Computed values

## ordered Cd0.4Hg0.6S0.4Se0.6 [Cm, monoclinic], -3.6% biaxial strain in the (100) plane
r2SCAN results
(100) out-of-plane strain: 4.209 %